Simulation summary

* niobium gallium carbide (Nb₄GaC₂) (#166), uniaxial [11-20] strain of +2%, laterally clamped: hybrid DFT (HSE06) density of states N(E) averaged over approximately EF ± 0.2 eV 0.343 states/eV per atom
* Rh8Ge (I4/mmm), -1.5% biaxial strain in the (110) plane: DFT (r2SCAN) density of states N(E) averaged over approximately EF ± 0.2 eV 1.385 states/eV per atom, half-trace of the in-plane stress tensor (compression negative) -4.345 GPa
* CrCa₂O₃Cl (#129): PET-OMat-S+D3(BJ) (machine-learned potential) (remark: without LO-TO splitting) highest Γ-point phonon frequency 691 1/cm
* Cu2CdSnS2Se2 (P1), P1 order with 67% unlike pairs: DFT (r2SCAN) E − E(C2 ordering) 4.409 meV atom⁻¹